Simulation summary

According to DFT-r2SCAN, an extra Sn atom in amorphous SiO2 with one OH group to six Si (charge +1, mean over cells' lowest sites) (remark: this method missed its lab check; the glass is a bond-switching model) has a distance between Sn and the closest atom of 2.40 Å.